Simulation summary

We ran PBE on ilmenite-type NaNbO<sub>3</sub> [R-3] and found that its elastic constant C<sub>44</sub> is 25.50 GPa, its Poisson's ratio from the Hill-averaged bulk and shear moduli is 0.288, its longitudinal sound velocity v<sub>l</sub> (polycrystalline) is 5.598 km s⁻¹, its S-wave velocity of the polycrystalline material is 3.054 km s⁻¹ and its Debye characteristic temperature from elastic data is 428.4 K.
We ran rVV10 on ordered HfSSe<sub>0.5</sub>Te<sub>0.5</sub> [P3m1] and found that its elastic constant C<sub>44</sub> is 9.98 GPa and its Poisson's ratio from the Hill-averaged bulk and shear moduli is 0.243.
When ordered Sc<sub>0.8</sub>In<sub>0.2</sub>N [R-3m] is calculated with MACE-MPA-0 (machine-learned potential), the elastic constant C<sub>44</sub> is 110.0 GPa.
We ran MACE-MPA-0 (machine-learned potential) on ordered ScGa<sub>0.5</sub>Al<sub>0.5</sub>O<sub>3</sub> [R3] and found that its elastic constant C<sub>44</sub> is 83.14 GPa, its highest zone-center phonon frequency of the computed cell is 654.9 1/cm and its excess enthalpy over a mechanical mixture of R3 Sc<sub>3</sub>AlO<sub>6</sub> and R3 Ga<sub>3</sub>AlO<sub>6</sub> is 6.411 meV per atom.
We ran PET-OMAD-S (machine-learned potential) on Ti<sub>4</sub>HgPbC<sub>2</sub> [P-6m2] and found that its elastic constant C<sub>44</sub> is 58.89 GPa.
We ran PET-MAD-S 1.6 (machine-learned potential) on InAlNSb [R3m] and found that its elastic constant C<sub>44</sub> is 23.72 GPa, its Poisson's ratio from the Hill-averaged bulk and shear moduli is 0.332, its longitudinal sound velocity v<sub>l</sub> (polycrystalline) is 4.395 km s⁻¹, its S-wave velocity of the polycrystalline material is 2.204 km s⁻¹ and its Debye characteristic temperature from elastic data is 264.3 K.
As measured, FeCoNi (Fm-3m) has a Poisson's ratio of 0.35 (polycrystal). We ran PET-OMat-S (machine-learned potential) on FeCoNi [I4mm] and found that its elastic constant C<sub>44</sub> is 83.90 GPa, its Poisson's ratio from the Hill-averaged bulk and shear moduli is 0.351, its longitudinal sound velocity v<sub>l</sub> (polycrystalline) is 5.323 km s⁻¹, its S-wave velocity of the polycrystalline material is 2.547 km s⁻¹ and its Debye characteristic temperature from elastic data is 382.1 K.
When Al2CS [R3m] is calculated with PET-MAD-S 1.6 (machine-learned potential), the elastic constant C<sub>44</sub> is 49.64 GPa, the Poisson's ratio from the Hill-averaged bulk and shear moduli is 0.220, the longitudinal sound velocity v<sub>l</sub> (polycrystalline) is 8.387 km s⁻¹, the S-wave velocity of the polycrystalline material is 5.027 km s⁻¹ and the Debye characteristic temperature from elastic data is 666.4 K.
We ran PET-OMat-S+D3(BJ) (machine-learned potential) on ordered GaTe<sub>0.5</sub>Se<sub>0.5</sub> [P3m1] and found that its elastic constant C<sub>44</sub> is 10.61 GPa.
When HfMoCN [P3m1] is calculated with MACE-MPA-0 (machine-learned potential), the elastic constant C<sub>44</sub> is 45.14 GPa, the Poisson's ratio from the Hill-averaged bulk and shear moduli is 0.337, the longitudinal sound velocity v<sub>l</sub> (polycrystalline) is 5.917 km s⁻¹, the S-wave velocity of the polycrystalline material is 2.933 km s⁻¹ and the Debye characteristic temperature from elastic data is 436.2 K.
We ran MACE-MPA-0 (machine-learned potential) on ordered Mg<sub>0.25</sub>Cd<sub>0.25</sub>Zn<sub>0.5</sub>O [P3m1] and found that its elastic constant C<sub>44</sub> is 26.57 GPa.
When ScInGa<sub>2</sub>O<sub>6</sub> [R3] is calculated with SevenNet-l3i5 (machine-learned potential), the elastic constant C<sub>44</sub> is 58.56 GPa, the highest zone-center phonon frequency of the computed cell is 607.6 1/cm, the excess enthalpy over a mechanical mixture of R3 ScIn<sub>3</sub>O<sub>6</sub> and R3 ScGa<sub>3</sub>O<sub>6</sub> is 9.996 meV per atom, the Poisson's ratio from the Hill-averaged bulk and shear moduli is 0.319, the longitudinal sound velocity v<sub>l</sub> (polycrystalline) is 6.526 km s⁻¹ and the S-wave velocity of the polycrystalline material is 3.364 km s⁻¹.
We ran PET-MAD-S 1.6 (machine-learned potential) on ordered W<sub>0.5</sub>Mo<sub>0.5</sub>N [P3m1] and found that its elastic constant C<sub>44</sub> is 41.78 GPa.
We ran SevenNet-l3i5 (machine-learned potential) on ordered In<sub>0.5</sub>Al<sub>1.5</sub>O<sub>3</sub> [R3] and found that its elastic constant C<sub>44</sub> is 94.51 GPa, its highest zone-center phonon frequency of the computed cell is 693.5 1/cm, its Poisson's ratio from the Hill-averaged bulk and shear moduli is 0.277, its longitudinal sound velocity v<sub>l</sub> (polycrystalline) is 8.292 km s⁻¹, its S-wave velocity of the polycrystalline material is 4.605 km s⁻¹ and its Debye characteristic temperature from elastic data is 715.1 K.
We ran MACE-MPA-0 (machine-learned potential) on CoPdGeSi [P4mm] and found that its elastic constant C<sub>44</sub> is 69.60 GPa and its Poisson's ratio from the Hill-averaged bulk and shear moduli is 0.363.
We ran SevenNet-l3i5 (machine-learned potential) on Lu<sub>3</sub>AlO<sub>6</sub> [R-3] and found that its elastic constant C<sub>44</sub> is 70.81 GPa, its Poisson's ratio from the Hill-averaged bulk and shear moduli is 0.302, its longitudinal sound velocity v<sub>l</sub> (polycrystalline) is 5.551 km s⁻¹, its S-wave velocity of the polycrystalline material is 2.956 km s⁻¹ and its Debye characteristic temperature from elastic data is 423.9 K.
When Hg<sub>2</sub>ZnSeTe<sub>2</sub> [I-4m2] is calculated with PBE (remark: doubtful), the elastic constant C<sub>44</sub> is 22.16 GPa and the Poisson's ratio from the Hill-averaged bulk and shear moduli is 0.329.
We ran PET-MAD-S 1.6 (machine-learned potential) on ordered Hf<sub>0.6</sub>Zr<sub>0.4</sub>C [R-3m] and found that its elastic constant C<sub>44</sub> is 179.1 GPa and its Poisson's ratio from the Hill-averaged bulk and shear moduli is 0.190.
We ran PBE on NaLiSe [F-43m] and found that its elastic constant C<sub>44</sub> is 8.27 GPa.
We ran MACE-MPA-0+D3(BJ) (machine-learned potential) on ordered In<sub>0.75</sub>Ga<sub>0.25</sub>Te<sub>0.5</sub>Se<sub>0.5</sub> [P3m1] and found that its elastic constant C<sub>44</sub> is 6.92 GPa and its Poisson's ratio from the Hill-averaged bulk and shear moduli is 0.301.
When TlInTe2 (I4/mcm) is measured, the Debye temperature is 148 K (TlSe type). When tetragonal TlInTe<sub>2</sub> is calculated with PET-OMat-S (machine-learned potential), the elastic constant C<sub>44</sub> is 6.20 GPa, the Poisson's ratio from the Hill-averaged bulk and shear moduli is 0.311, the longitudinal sound velocity v<sub>l</sub> (polycrystalline) is 2.027 km s⁻¹, the S-wave velocity of the polycrystalline material is 1.063 km s⁻¹ and the Debye characteristic temperature from elastic data is 108.3 K.
When ordered Cd<sub>0.5</sub>Hg<sub>0.5</sub>Se<sub>0.25</sub>Te<sub>0.75</sub> [R3m] is calculated with PET-OMAD-S (machine-learned potential), the elastic constant C<sub>44</sub> is 10.95 GPa, the Poisson's ratio from the Hill-averaged bulk and shear moduli is 0.364, the longitudinal sound velocity v<sub>l</sub> (polycrystalline) is 2.924 km s⁻¹, the S-wave velocity of the polycrystalline material is 1.352 km s⁻¹ and the Debye characteristic temperature from elastic data is 141.4 K.
We ran MACE-MPA-0 (machine-learned potential) on Mg6SeTe5 [P3m1] and found that its elastic constant C<sub>44</sub> is 10.50 GPa.
We ran PET-OMat-S (machine-learned potential) on Sn<sub>3</sub>PtSe<sub>8</sub> [R-3m] and found that its elastic constant C<sub>44</sub> is 19.39 GPa, its highest zone-center phonon frequency of the computed cell is 222.9 1/cm, its Poisson's ratio from the Hill-averaged bulk and shear moduli is 0.247, its longitudinal sound velocity v<sub>l</sub> (polycrystalline) is 3.038 km s⁻¹, its S-wave velocity of the polycrystalline material is 1.760 km s⁻¹ and its Debye characteristic temperature from elastic data is 193.4 K.